Calculated properties

GaN, Sb atom occupying a N lattice site, charge +1, spin 1/2, about C1 symmetry, nucleus: Ga with 3 N at 1.93 Å and 1 Sb at 2.40 Å, 2.4 Å from the atom with the most spin
functional: DD-PBE0 on HSE06 geometries
CQ(⁶⁹Ga): 19.0 MHz
Voronoi atomic spin population ρ: -0.001 electrons